Calculated properties

Task: estimate the DFT (LDA) result for 1T-vanadium(IV) telluride.
Answer: D(E) averaged from about 0.2 eV below to about 0.2 eV above EF 0.840 states/eV per atom, Fermi velocity averaged over the Fermi surface 2.516 10⁵ m/s, electron spin polarization in an energy window around EF 11.63 % and highest spin magnetic moment among all atomic sites 0.740 μB

Q: What does DFT-PBE give for the (100) surface of VW3Ge2Si6 [C2/m] (7.9 Å film) (remark: doubtful: it includes the strain energy of another functional's geometry)?
A: The surface energy is 2.01 J m-2.

Task: estimate the revPBE result for neutral hydrogen in an interstitial position in trigonal ScInAlN3 [P3m1, trigonal] (24-atom cell) (remark: doubtful).
Answer: net magnetic moment of the simulation cell (spin only) 0.114 μB and highest spin magnetic moment among all atomic sites 0.013 μB

Q: What does PW91 give for fcc copper?
A: The D(E) averaged from about 0.4 eV below to about 0.4 eV above EF is 0.271 states/eV per atom.

Task: estimate the DFT-PBEsol result for a tetragonal Zr2N(100) slab [P42/mnm, tetragonal] (8.1 Å film).
Answer: surface energy 2.57 J m-2

Q: What does DFT-r2SCAN give for a marcasite-type nickel diarsenide(100) slab (4.7 Å film)?
A: The electron work function is 4.88 eV.

Q: What does DFT-PBE give for CdHgTe2 [R3m]?
A: The formation energy per atom is -0.31 eV per atom.

Task: estimate the DFT (LDA) result for a tetragonal RuNiAl2(110) slab [P4/mmm, tetragonal] (6.3 Å film).
Answer: electron work function 5.06 eV

Q: What does DFT-PBEsol give for a neutral oxygen-site vacancy in rhombohedral MgCaO2 [R-3m, rhombohedral] (28-atom cell)?
A: The mean radial displacement of the defect's first coordination shell (positive outward) is 0.035 angstrom and the displacement d_max of the most displaced host atom is 0.036 angstrom.

Task: estimate the DFT-r2SCAN result for a neutral indium antisite on the gallium site in trigonal ScInGaN3 [P3m1, trigonal] (24-atom cell, from the pure elements) (remark: doubtful: it includes the strain energy of another functional's geometry).
Answer: E_form 0.56 eV

Q: What does MACE-MPA-0 (machine-learned potential) give for Zn8La4C4AsP3 [I4mm]?
A: The average volume per atom is 18.5 Å^3/atom.

Q: What does DFT-PBE give for Hf5Se6Te4 [P3m1] (remark: doubtful: it includes the strain energy of another functional's geometry)?
A: The formation energy per atom is -1.11 eV per atom.